| Crystal | System | Functional | Result |
|---|---|---|---|
| the intermediate in the aqueous cleavage of the Y-O bond of Y(OH)F(H2O)-OY(OH)2(H2O) (a cluster model of Y2O3) by HCl | 3 further explicit waters, etchant at 1 mol/L, its parts already together, a path on which the metal first binds the new group; at this point: with the bond whole and a new group other than water on the metal | B3LYP-D4/C-PCM | Y-O distance (bond to the leaving group) 2.253 Å; Y-Cl distance (new bond) 2.682 Å; angle between the new bond and the bond to the leaving group 172 degrees |
| gaseous YOBr⁺ | doublet, cation of: bromooxoyttrium | ωB97X-D3(BJ) | Y-O distance 1.996 Å; Y-Br distance 2.476 Å; Br-Y-O angle 109 degrees |
| intermediate in the aqueous cleavage of the Y-O bond of YF2(H2O)-OY(OH)2(H2O) (a cluster model of Y2O3) by HF with H3O⁺ | 3 further explicit waters, etchant at 1 mol/L, its parts already together, a path on which the metal first binds the new group; at this point: with the bond whole and a new group other than water on the metal | B3LYP-D4/C-PCM | Y-O distance (bond to the leaving group) 2.312 Å |
| the first intermediate in the aqueous cleavage of the Y-O bond of Y(OH)2(H2O)-OY(OH)2(H2O) (a cluster model of Y2O3) by HF with H3O⁺ | 3 further explicit waters, etchant at 1 mol/L, its parts already together, a path on which the metal first binds the new group; at this point: with the bond whole and a new group other than water on the metal | B3LYP-D4/C-PCM | Y-O distance (bond to the leaving group) 2.287 Å; Y-F distance (new bond) 2.118 Å; angle between the new bond and the bond to the leaving group 163 degrees |
| the first intermediate in the aqueous cleavage of the Y-O bond of YCl2(H2O)-OY(OH)2(H2O) (a cluster model of Y2O3) by HCl | 3 further explicit waters, etchant at 1 mol/L, its parts already together, a path on which the metal first binds the new group; at this point: with the bond whole and a new group other than water on the metal | B3LYP-D4/C-PCM | Y-O distance (bond to the leaving group) 2.280 Å |
| second transition state in the aqueous cleavage of the Y-O bond of Y(OH)2(H2O)-OSi(OH)3 (a cluster model of a silicate of Y) by H3PO4 | 3 further explicit waters, etchant at 1 mol/L, a path on which the metal first binds the new group; at this point: 2 H transfers | B3LYP-D4/C-PCM | Y-O distance (bond to the leaving group) 2.319 Å; magnitude of the imaginary frequency 1012 cm-1 |
| the first intermediate in the aqueous cleavage of the Y-O bond of Y(OH)2(H2O)-OSi(OH)3 (a cluster model of a silicate of Y) by H2O2 (keeping its O-O bond) | 3 further explicit waters, etchant at 1 mol/L, a path on which the metal first binds the new group; at this point: with the bond whole and a new group other than water on the metal | B3LYP-D4/C-PCM | Y-O distance (bond to the leaving group) 2.214 Å |
| TS1 (YF2(H2O)-OY(OH)2(H2O) + HCl, Y–O cleavage, Y2O3 cluster model, aq.) | 3 further explicit waters, etchant at 1 mol/L, its parts already together, a path on which the metal first binds the new group; at this point: Y-Cl forms | B3LYP-D4/C-PCM | Y-O distance (bond to the leaving group) 2.282 Å; magnitude of the imaginary frequency 65 cm-1; Y-Cl distance (forming bond) 3.393 Å; angle between the forming bond and the bond to the leaving group 77 degrees |
| third intermediate in the aqueous cleavage of the Y-O bond of Y(OH)2(H2O)-OSi(OH)3 (a cluster model of a silicate of Y) by H2O2 (keeping its O-O bond) | 3 further explicit waters, etchant at 1 mol/L, a path on which the metal first binds the new group; at this point: with the bond whole and a new group other than water on the metal | B3LYP-D4/C-PCM | Y-O distance (bond to the leaving group) 2.460 Å |
| intermediate 1 in the scission of the Y-O bond of Y2O3 (cluster model Y(OH)2(H2O)-OY(OH)2(H2O)) by the HF2⁻ anion in an aqueous medium | 3 further explicit waters, etchant at 1 mol/L, a path on which the metal first binds the new group; at this point: with the bond whole and a new group other than water on the metal | B3LYP-D4/C-PCM | Y-O distance (bond to the leaving group) 2.298 Å; Y-F distance (new bond) 2.132 Å; angle between the new bond and the bond to the leaving group 168 degrees |
| the transition state in the aqueous cleavage of the Y-O bond of Y(OH)F(H2O)-OY(OH)2(H2O) (a cluster model of Y2O3) by OH⁻ | 3 further explicit waters, etchant at 1 mol/L, hydrolysis; at this point: Y-O breaks | B3LYP-D4/C-PCM | Y-O distance (bond to the leaving group) 3.245 Å; magnitude of the imaginary frequency 112 cm-1 |
| second TS in the Y-O bond-breaking reaction of the Y2O3 model cluster YCl2(H2O)-OY(OH)2(H2O) with HF2⁻(aq) | 3 further explicit waters, etchant at 1 mol/L, a path on which the metal first binds the new group; at this point: Y-F forms | B3LYP-D4/C-PCM | Y-O distance (bond to the leaving group) 2.257 Å; magnitude of the imaginary frequency 80 cm-1; Y-F distance (forming bond) 3.308 Å; angle between the forming bond and the bond to the leaving group 72 degrees |
| third intermediate in the aqueous cleavage of the Y-O bond of Y(OH)2(H2O)-OSi(OH)3 (a cluster model of a silicate of Y) by HF2⁻ | 3 further explicit waters, etchant at 1 mol/L, a path on which the metal first binds the new group; at this point: with the bond whole and a new group other than water on the metal | B3LYP-D4/C-PCM | Y-O distance (bond to the leaving group) 2.440 Å |
| the third transition state in the aqueous cleavage of the Y-O bond of Y(OH)F(H2O)-OY(OH)2(H2O) (a cluster model of Y2O3) by H3PO4 | 3 further explicit waters, etchant at 1 mol/L, a path on which the metal first binds the new group; at this point: H transfer | B3LYP-D4/C-PCM | Y-O distance (bond to the leaving group) 2.487 Å; magnitude of the imaginary frequency 855 cm-1 |
| gaseous Y(OH)3 | name: trihydroxoyttrium | ωB97X-D3(BJ) | Y-O distance (center to ligand) 2.037 Å; O-Y-O angle 120 degrees |
| second intermediate in the aqueous cleavage of the Y-O bond of Y(OH)2(H2O)-OY(OH)2(H2O) (a cluster model of Y2O3) by H2O2 (keeping its O-O bond) | 3 further explicit waters, etchant at 1 mol/L, a path on which the metal first binds the new group; at this point: with the bond whole and a new group other than water on the metal | B3LYP-D4/C-PCM | Y-O distance (bond to the leaving group) 2.252 Å |
| first transition structure for H3O⁺-assisted scission of the Y-O bond of YCl2(H2O)-OY(OH)2(H2O), a molecular model of Y2O3, by HF in water | 3 further explicit waters, etchant at 1 mol/L, its parts already together, a path on which the metal first binds the new group; at this point: Y-F forms | B3LYP-D4/C-PCM | Y-O distance (bond to the leaving group) 2.249 Å; magnitude of the imaginary frequency 93 cm-1; Y-F distance (forming bond) 3.045 Å; angle between the forming bond and the bond to the leaving group 76 degrees |
| second TS of aqueous Y–O bond scission by the HF/H3O⁺ pair in YCl2(H2O)-OY(OH)2(H2O) (a molecular model of Y2O3) | 3 further explicit waters, etchant at 1 mol/L, its parts already together, a path on which the metal first binds the new group; at this point: Y-O breaks | B3LYP-D4/C-PCM | Y-O distance (bond to the leaving group) 3.232 Å; magnitude of the imaginary frequency 99 cm-1 |
| first intermediate of Y–O bond scission in YCl2(H2O)-OY(OH)2(H2O) (Y2O3 cluster model) by HF in water | 3 further explicit waters, etchant at 1 mol/L, a path on which the metal first binds the new group; at this point: with the bond whole and a new group other than water on the metal | B3LYP-D4/C-PCM | Y-O distance (bond to the leaving group) 2.292 Å; Y-F distance (new bond) 2.151 Å; angle between the new bond and the bond to the leaving group 87 degrees |
| first transition state in the aqueous cleavage of the Y-O bond of YCl2(H2O)-OY(OH)2(H2O) (a cluster model of Y2O3) by H2O2 (keeping its O-O bond) | 3 further explicit waters, etchant at 1 mol/L, a path on which the metal first binds the new group; at this point: Y-O forms | B3LYP-D4/C-PCM | Y-O distance (bond to the leaving group) 2.328 Å; magnitude of the imaginary frequency 78 cm-1; Y-O distance (forming bond) 3.284 Å; angle between the forming bond and the bond to the leaving group 76 degrees |
| third intermediate in the aqueous cleavage of the Y-O bond of YCl2(H2O)-OY(OH)2(H2O) (a cluster model of Y2O3) by HF2⁻ | 3 further explicit waters, etchant at 1 mol/L, a path on which the metal first binds the new group; at this point: with the bond whole and a new group other than water on the metal | B3LYP-D4/C-PCM | Y-O distance (bond to the leaving group) 2.505 Å |
| the first intermediate in the aqueous cleavage of the Y-O bond of Y(OH)F(H2O)-OY(OH)2(H2O) (a cluster model of Y2O3) by HF2⁻ | 3 further explicit waters, etchant at 1 mol/L, a path on which the metal first binds the new group; at this point: with the bond whole and a new group other than water on the metal | B3LYP-D4/C-PCM | Y-O distance (bond to the leaving group) 2.304 Å |
| first intermediate in the aqueous cleavage of the Y-O bond of Y(OH)2(H2O)-OSi(OH)3 (a cluster model of a silicate of Y) by HF | 3 further explicit waters, etchant at 1 mol/L, a path on which the metal first binds the new group; at this point: with the bond whole and a new group other than water on the metal | B3LYP-D4/C-PCM | Y-O distance (bond to the leaving group) 2.222 Å; Y-F distance (new bond) 2.110 Å; angle between the new bond and the bond to the leaving group 103 degrees |
| the third transition state in the aqueous cleavage of the Y-O bond of YF2(H2O)-OY(OH)2(H2O) (a cluster model of Y2O3) by HF2⁻ | 3 further explicit waters, etchant at 1 mol/L, a path on which the metal first binds the new group; at this point: Y-O breaks | B3LYP-D4/C-PCM | Y-O distance (bond to the leaving group) 3.240 Å; magnitude of the imaginary frequency 74 cm-1 |
| first transition state in the aqueous cleavage of the Y-O bond of YF2(H2O)-OY(OH)2(H2O) (a cluster model of Y2O3) by H2O2 (keeping its O-O bond) | 3 further explicit waters, etchant at 1 mol/L, a path on which the metal first binds the new group; at this point: Y-O forms and H transfer | B3LYP-D4/C-PCM | Y-O distance (bond to the leaving group) 2.301 Å; magnitude of the imaginary frequency 76 cm-1; Y-O distance (forming bond) 3.372 Å; angle between the forming bond and the bond to the leaving group 66 degrees |
| the second intermediate in the aqueous cleavage of the Y-O bond of YCl2(H2O)-OY(OH)2(H2O) (a cluster model of Y2O3) by HF2⁻ | 3 further explicit waters, etchant at 1 mol/L, a path on which the metal first binds the new group; at this point: with the bond whole and a new group other than water on the metal | B3LYP-D4/C-PCM | Y-O distance (bond to the leaving group) 2.263 Å |
| fourth transition state in the aqueous cleavage of the Y-O bond of YCl2(H2O)-OY(OH)2(H2O) (a cluster model of Y2O3) by HF2⁻ | 3 further explicit waters, etchant at 1 mol/L, a path on which the metal first binds the new group; at this point: Y-O breaks | B3LYP-D4/C-PCM | Y-O distance (bond to the leaving group) 3.289 Å; magnitude of the imaginary frequency 96 cm-1 |